Within r2SCAN, the (110) surface plane of cubic TaMn₂Si (Fm3̄m, #225) (8.2 Å slab) is found to have a magnetic moment per atom of 0.62 μ_B/atom.
tetragonal NiPd₂Fe (P4/mmm, #123) was studied in LDA (VWN), where its magnetic moment per atom equals 1.12 μ_B/atom.
Within HSE12s, orthorhombic Fe₄PtNi (Pmmm, #47) is found to have a magnetic moment per atom of 2.34 μ_B/atom.
tetragonal NdCo₂As₂ (I4/mmm, #139) was studied in HSE06, where its magnetic moment per atom equals 0.99 μ_B/atom.
Within HISS, orthorhombic RuCo₂Ni₂RhAl₆ (Pmm2, #25) is found to have a magnetic moment per atom of 0.18 μ_B/atom.
A (110) slab of Co₅Pt₄ (approximately 11 Å thick, {100} in cubic notation, with iron replacing the outermost cobalt) was studied in PBEsol, where its magnetic moment per atom equals 1.30 μ_B/atom.
The (100) surface plane of tetragonal FePdNi (I4mm, #107) (6.5 Å slab) was studied in PBEsol+SOC, where its magnetic moment per atom equals 1.36 μ_B/atom.
A (110) slab of Mg₂Cr₂O₇ (thickness: approx. 15 Å, indexing: ordered cell, substitution: S for outermost O) was studied in PBEsol, where its magnetic moment per atom equals 0.18 μ_B/atom.